Simulation summary

[HSE06] Al5As4Sb (I-4m2): calculated band gap E_g = 1.76 eV
[r2SCAN+D3(BJ)+SOC] AgBr2Cs (P4/nmm): formation energy per atom = -1.39 eV atom⁻¹